MoO<sub>3</sub>(C<sub>2</sub>H<sub>4</sub>O<sub>2</sub>)²⁻ (aq), distorted trigonal bipyramidal, singlet, ligand bound by 2 alcohol O; ligand, in any protonation state: ethylene glycol
functional: B3LYP-D4/C-PCM with no outer waters
shortest bond length from Mo to the ligand's alcohol O: 2.042 Å
longest bond length from Mo to the ligand's alcohol O: 2.096 Å
shortest bond length from Mo to oxo: 1.753 Å
longest bond length from Mo to oxo: 1.773 Å